First-principles data

| Compound | Space group | System | Theory | Remark | Result |
|---|---|---|---|---|---|
| monoclinic Al3CsSb2Te2 | #15 | (001) slab | HSE06, as a correction to r²SCAN+rVV10 | - | ionisation energy by HSE06 4.18 eV; electron affinity by HSE06 2.23 eV |
| rhombohedral NiO7TcV | #148 | (0001) slab | HSE06, as a correction to r²SCAN+U+rVV10 | - | ionisation energy by HSE06 9.57 eV; electron affinity by HSE06 at the most stable face 6.20 eV |
| rhombohedral O25P6PbSi2Ti2 | #148 | (2-1-16) slab | HSE06, as a correction to r²SCAN+U+rVV10 | a learned potential puts a cut that couldn't be used 0.23 J/m² lower | ionisation energy by HSE06 10.13 eV; electron affinity by HSE06 at the most stable face 5.83 eV |
| wolframite-type NiMoO4 | P2/c | (010) surface | HSE06, as a correction to r²SCAN+rVV10 | - | ionisation energy by HSE06 7.32 eV |
| monoclinic Cd3F3H4O5Tl | #4 | (100) slab | HSE06, as a correction to r²SCAN+rVV10 | about 1.0 eV less on a face of like energy | ionisation energy by HSE06 7.93 eV; electron affinity by HSE06 at the most stable face 5.26 eV |
| α-AgSO4 | C2/c | (001) surface | HSE06, as a correction to r²SCAN+rVV10 | - | ionisation energy by HSE06 8.12 eV; electron affinity by HSE06 at the most stable face 6.25 eV |
| rhombohedral NdSe2Tl | #166 | (0001) slab | HSE06, as a correction to r²SCAN+rVV10 | 4f levels left out | ionisation energy by HSE06 3.94 eV; electron affinity by HSE06 at the most stable face 2.48 eV |
| RbNbTeO6 | Imma | (010) surface | HSE06, as a correction to r²SCAN+rVV10 | - | ionisation energy by HSE06 7.66 eV |
| monoclinic CdCu2GeSeTe3 | #8 | (001) slab | HSE06, as a correction to r²SCAN+rVV10 | - | ionisation energy by HSE06 4.94 eV; electron affinity by HSE06 4.15 eV |
| rhombohedral aluminium vanadate (AlVO4) | #148 | (0001) slab | HSE06, as a correction to r²SCAN+rVV10 | - | ionisation energy by HSE06 10.08 eV; electron affinity by HSE06 5.55 eV |
| triclinic Cd2F2H4InO6Tl | #1 | (021) slab | HSE06, as a correction to r²SCAN+rVV10 | - | ionisation energy by HSE06 7.55 eV; electron affinity by HSE06 at the most stable face 4.73 eV |
| rhombohedral F6NiZn | #148 | (01-12) slab | HSE06, as a correction to r²SCAN+rVV10 | - | ionisation energy by HSE06 11.61 eV; electron affinity by HSE06 7.89 eV |